beta-AlNi, (110) in-plane biaxial strain of -2% by MS2 → DOS near EF (about ±0.2 eV) 0.399 states/eV per atom, ⟨vF⟩ 7.174 10⁵ m/s, total energy per atom referenced to zero strain 9.890 meV atom⁻¹, average in-plane stress (tensile positive) -8.483 GPa
ordered Si0.5Ge0.25Sn0.25 [#115], (001) in-plane biaxial strain of -1.2% by LDA → unit-cell parameter a 3.999 Å, c-axis length 5.806 Å, ρ_calc 4.427 g/cm^3, mean NN distance 2.440 Å, shortest Sn–X distance (X in the first shell) 2.536 Å, longest Sn bond length in the first coordination shell 2.536 Å
AlGaP2 [P3m1] by PET-MAD-S 1.6 (machine-learned potential) → mean atomic volume 20.4 Å³ per atom
Al2ScIn3N6 [#157] by PET-MAD-S 1.6 (machine-learned potential) (remark: without LO-TO splitting) → highest Γ-point phonon frequency 696 cm⁻¹